DFT results

compound; symmetry; method; result
Ba(BrO3)2; Fdd2; DD-r2SCANH with spin-orbit coupling; DD-r2SCANH minimum direct gap minus fundamental gap 0.16 eV
LiScZrO4; Pca21; DFT (r2SCAN); total magnetic moment per atom 0.00 μB per atom